Simulation summary

[r²SCAN] cubic GaAs, Ga(As)-S(As) pair, charge -1 (remark: such values missed their lab check; one k-point can split like atoms by about 0.3 eV): initial-state EB(defective) − EB(pristine) for As 3d, averaged over 2 atoms 3.4 Å from the defect center = -0.26 eV, initial-state As 3d BE shift vs. pristine bulk (one atom at 5.3 Å from the defect center, lower-valued of 2 distinct environments there) = -0.37 eV, initial-state ΔEB(As 3d) w.r.t. perfect crystal (avg. of 4 atoms at r = 5.3 Å from defect center, higher-valued of 2 site types at this r) = -0.04 eV, initial-state EB(defective) − EB(pristine) for As 3d, averaged over 2 atoms 5.4 Å from the defect center = -0.37 eV, initial-state As 3d core-level binding energy shift relative to the pristine crystal for an atom 6.0 Å from the defect center = -0.03 eV